Computed values

| compound | symmetry | system | functional | ionization energy [eV] |
|---|---|---|---|---|
| thortveitite-type Cd₂As₂O₇ | C2/m | (110) face, 5.6 Å film | DFT-PBE | 7.43 |
| CrSBr | Pmmn | sheet, 1 layer | MS2 | 6.61 |